DFT results

Q: What does rev-vdW-DF2 give for penetration of atomic oxygen into the aluminum-terminated (100) surface of RuAl (the most weakly bound atom of an adsorbed layer of 9.8 O atoms/nm² (7 per cell), with the others left on the surface, from its most stable site on the surface to that up to 2.15 Å deep) (remark: not checked against measurements; the layer reconstructs the surface, and other reconstructions may be lower; a whole plane shifted sideways, so it may depend on the slab's size; rough, as the saddle is mainly a motion of other atoms; the saddle leads to a state with another adatom moved)?
A: The zero-point correction to the barrier is -0.02 eV and the rate prefactor (300 °C) is 6.6e+12 s⁻¹.